According to RPBE ΔSCF on r²SCAN+rVV10 geometries, a surface Ru atom (bonded to 9 Ru, and to 2 C of the adsorbate; 0.2 Å above the adsorbate-free surface's top heavy atom) beside intact adsorbed tricarbonyl(1,3-cyclohexadiene)ruthenium on pristine ruthenium (0001) substrate (coverage 0.99 per nm²) (remark: its lab check passed, but had no case like this; at best metastable, as a reacted form is lower) has a Ru 3d5/2 core-electron binding energy (CEBE) from EF on a scale anchored to one measured line of 279.78 eV and a ΔEB(Ru 3d5/2) relative to the substrate line of -0.22 eV.